First-principles data

Task: estimate the DFT (r2SCAN) result for LaLu₅Bi₂O₆ (Cm).
Answer: average distance from La to its 4 nearest neighbors 2.439 angstrom and average distance from Lu to its 4 nearest neighbors 2.280 angstrom